With transition-state theory on r2SCAN+rVV10 (no better than guessing on published processes), we obtain for the initial uptake of bis(tert-butylimido)bis(dimethylamido)molybdenum after the inhibitor ethanol (100 Pa; a layer with a one-molecule gap in each cell wherever it stays) on uncovered TiN(100) compared with amorphous SiO2 having an OH density of 4.1 nm⁻² (partial pressure of the precursor: 10 Pa) (remark: this method missed its lab check on sticking probabilities; first steps on ideal surfaces, not a film's selectivity; one patch of a glass that a learned potential made; the limits are for a further step that takes 1 s or no time; the slab has a lower form; this approach missed its lab check on selectivity; uptake on SiO2 may be too high; uptake on TiN(100) may be too low) a lower limit of log10 of the uptake rate on TiN(100) over that on SiO2 (150 °C) of -27.6, a lower limit of log10 of the uptake rate on TiN(100) over that on SiO2 (250 °C) of -26.7, a lower limit of log10 of the uptake rate on TiN(100) over that on SiO2 (350 °C) of -26.1, a upper limit of log10 of the uptake rate on TiN(100) over that on SiO2 (150 °C) of -24.8, a upper limit of log10 of the uptake rate on TiN(100) over that on SiO2 (250 °C) of -22.2 and a upper limit of log10 of the uptake rate on TiN(100) over that on SiO2 (350 °C) of -20.4.